First-principles data

## double perovskite Sr₂NiReO₆
r2SCAN+U results
relative change in magnetic moment per unit volumetric strain, (dM/M)/(dV/V): 0.00
bulk modulus (K): 156 GPa

## trigonal Cs₃CaGe₂Cl₉ (P3̄m1)
r2SCAN+rVV10 results
centroid of the occupied Cl 3p PDOS (E_VBM = 0): -2.90 eV